{"compound": "zinc-blende boron nitride", "system": "vacancy–Be defect pair (Va(N)–Be(B)), charge -1, spin 1/2, about Cs symmetry, nucleus: B with 4 N at 1.56 to 1.57 Å, 2.5 Å from the atom with the most spin", "method": "DD-PBE0 on HSE06 geometries", "isotropic ¹¹B hyperfine coupling constant [MHz]": 12.4, "¹¹B anisotropic hyperfine constant b (A∥ = a + 2b) [MHz]": 1.18, "¹¹B quadrupolar coupling constant CQ [MHz]": -0.12, "net spin within the atom's Voronoi cell [electrons]": 0.012}